Calculated properties

Task: estimate the HSE06+D3(BJ) result for trigonal Nb2SSeTe2 (#156) (P3m1 ordered phase, 31% dissimilar pairs) (remark: doubtful: it includes the strain energy of another functional's geometry).
Answer: energy relative to the P3m1 order with 8% unlike pairs -0.434 meV/atom